With binary-encounter-Bethe (BEB) theory on G0W0 levels//ωB97X-D3(BJ), we obtain for gaseous InBr3(NCMe) (name: (acetonitrile)tribromoindium) (remark: not checked against measurements) a total EI cross section (12 eV) of 1.88 Å², a total EI cross section (15 eV) of 5.57 Å², a total EI cross section (20 eV) of 10.9 Å², a total EI cross section (30 eV) of 17.8 Å², a total EI cross section (50 eV) of 22.9 Å² and a total EI cross section (70 eV) of 23.5 Å². With binary-encounter-Bethe (BEB) theory on G0W0 levels//ωB97X-D3(BJ), we obtain for gaseous WOF4(OMe2) (name: (dimethyl ether)tetrafluorooxotungsten) (remark: not checked against measurements) a total EI cross section (12 eV) of 0.00350 Å², a total EI cross section (15 eV) of 0.448 Å², a total EI cross section (20 eV) of 3.34 Å², a total EI cross section (30 eV) of 8.86 Å², a total EI cross section (50 eV) of 14.5 Å² and a total EI cross section (70 eV) of 16.7 Å². With binary-encounter-Bethe (BEB) theory on G0W0 levels//ωB97X-D3(BJ), we obtain for gaseous NbCl5(NHMe2) (name: pentachloro(dimethylamine)niobium) (remark: not checked against measurements) a total EI cross section (12 eV) of 0.683 Å², a total EI cross section (15 eV) of 4.46 Å², a total EI cross section (20 eV) of 11.9 Å², a total EI cross section (30 eV) of 21.7 Å², a total EI cross section (50 eV) of 29.4 Å² and a total EI cross section (70 eV) of 30.7 Å². Calculations on gaseous SiF3I (name: trifluoroiodosilane) with binary-encounter-Bethe (BEB) theory on G0W0 levels//ωB97X-D3(BJ) (remark: not checked against measurements) yield a total EI cross section (12 eV) of 0.291 Å², a total EI cross section (15 eV) of 1.28 Å², a total EI cross section (20 eV) of 3.13 Å², a total EI cross section (30 eV) of 6.38 Å², a total EI cross section (50 eV) of 9.19 Å² and a total EI cross section (70 eV) of 9.98 Å².